{"formula": "Cs4Co2W2N7", "sg": "P-1", "xc": "DFT (r2SCAN)", "formation energy [eV atom⁻¹]": -0.40}
{"formula": "Ti5CuSb3", "sg": "P63/mcm", "xc": "DFT (PBEsol)", "formation energy [eV atom⁻¹]": -0.56}